* intermetallic RuTi [Pm$\bar{3}$m], N$_{i}$ center, p(NH$_3$) = p(H$_2$) = 1 bar, assuming no compound formation: DFT-r2SCAN (remark: not checked against measurements; beyond the dilute limit, so only a formal value) common logarithm of the equilibrium N-to-host atom ratio in solid solution at 800 °C -0.5
* vanadium silicide VSi$_2$ [P6$_2$22], N$_{i}$ center, 1 bar N$_2$ atmosphere, in the absence of compound formation: DFT-r2SCAN (remark: not checked against measurements) common logarithm of the equilibrium N-to-host atom ratio in solid solution at 100 °C -28.7, common logarithm of the equilibrium N-to-host atom ratio in solid solution at 400 °C -18.0, common logarithm of the equilibrium N-to-host atom ratio in solid solution at 800 °C -13.1